Simulation summary

r2SCAN gives the (110) surface of ScPd2Ga in Fm-3m (15.6 Å film) a N(E) within ~0.2 eV of E_F of 0.507 states/eV per atom. r2SCAN gives the point defect Ge_{B} in Ag2B2MnO6 in No. 148 (1 in every 8 substituted) a lattice parameter along the a axis of 4.867 angstrom, a c of 17.41 angstrom, an average distance from the dopant site to its 3 nearest neighbors of 1.806 angstrom and a change in average atomic volume of 2.608 %. r2SCAN predicts that CoTeS2 in No. 166 has a formation energy of -0.28 eV atom⁻¹. LDA predicts that a TiIr8(110) slab in No. 139 (17.2 Å thin film) has a N(E) within ~0.2 eV of E_F of 1.145 states/eV per atom. r2SCAN+SOC gives the point defect Y_{La} in La2ScPd4Sb3 in No. 21 (1 in every 6 substituted) a N(E) within ~0.4 eV of E_F of 0.474 states/eV per atom. SCAN+rVV10 gives a neutral Mn vacancy in YMn2Al2C in P4/mmm (24-atom cell, from the pure elements) (remark: doubtful: it includes the strain energy of another functional's geometry) a ΔE_f of 1.85 eV. WC predicts that a SrV2O6(110) slab in No. 12 (13.4 Å thin film) has a calculated smallest valence-to-conduction band gap at the same k-point of 2.451 eV. PBEsol gives the point defect Vac_{O}^{0} (next to 2 Cr and 4 Mg) in Mg6VCrO8 in No. 123 (32 atoms/cell) a N(E) within ~0.4 eV of E_F of 0.104 states/eV per atom, a near-E_F spin polarization of 7.98 %, a net magnetic moment of the simulation cell (spin only) of 2 μ_B and a maximum spin magnetic moment on a single atom of 3.185 μ_B. r2SCAN gives Rb2AgNiF6 in No. 225 a magnetic moment of 0.10 μ_B/atom. MACE-MPA-0 (machine-learned potential) gives the point defect V_{Se}^{0} in Ta2InSe2S2 in No. 8 (relative to the pure elements, supercell of 35 atoms) a ΔE_f of 2.65 eV. LDA predicts that Ti3Ni2Si4 in C2/m has a N(E) within ~0.4 eV of E_F of 0.533 states/eV per atom. r2SCAN predicts that the point defect O_{i}^{0} in Mo2Si in No. 140 (24 atoms/cell) has a greatest distance moved by any host atom of 0.240 angstrom. r2SCAN+rVV10 predicts that Pd8Sn3 in C2/m has a N(E) within ~0.4 eV of E_F of 0.389 states/eV per atom. r2SCAN gives Co2PtNi8 in No. 12 a lattice parameter along the a axis of 12.81 angstrom, a unit-cell edge length b of 3.510 angstrom, a c of 5.584 angstrom, a density ρ of 10.70 g/cm3, an average distance from each atom to its closest neighbor of 2.439 angstrom and a conventional-cell β of 104.8 °. HSE06 predicts that a BaMnP(100) slab in No. 129 (9.4 Å thin film) has a magnetic moment of 0.86 μ_B/atom. r2SCAN+D4 predicts that an Al2NP(010) slab in No. 8 (8.7 Å thin film) has an E_surf of 1.14 J/m2.